Simulation summary

At the PBEsol level, C substituting for N (next to 3 Al and 3 Y) in YScAl2N4 (R-3m) (1 in 16) (remark: doubtful) shows a total magnetization of the cell of 0.438 μ_B and a largest atomic spin magnetic moment of 0.110 μ_B.
At the PBEsol level, Te_I in rock-salt NaI (doped with 6.25% tellurium) shows a total magnetization of the cell of 0.996 μ_B and a largest atomic spin magnetic moment of 0.369 μ_B.